Simulation summary

bare GaAs (110) substrate, surface Ga atom (bonded to 3 As; 0.7 Å below the surface's top heavy atom; one of 6 alike) / r2SCAN+rVV10 / smallest bond length d(Ga–As): 2.41 Å / maximum Ga–As bond length: 2.42 Å